compound	space group	case	lab value	functional	result
LaMnSi2	Cmcm	-	ordered moment = 2.07 μB (TbFeSi2 type, for Mn, neutron diffraction)	GGA-PBEsol	density of states N(E) averaged over approximately EF ± 0.2 eV 0.445 states/eV per atom; degree of spin polarisation around EF -20.86 %; max. atomic spin moment ms 1.848 Bohr magnetons
ordered W₀.₅Mo₀.₅N	P6₃/mmc	-1.5% (0001) biaxial strain	-	vdW-DF-cx	density of states N(E) averaged over approximately EF ± 0.2 eV 0.329 states/eV per atom